DFT results

monoclinic Fe₅Al₆ in C2/m, no. 12, Cr_Fe center (8-fold site), 1 in 15 by AM05 -> DOS near EF (about ±0.4 eV) 0.963 states/eV per atom, spin polarisation near the Fermi level -43.11 %, total magnetization of the cell 13 Bohr magnetons, maximum local spin moment 2.373 Bohr magnetons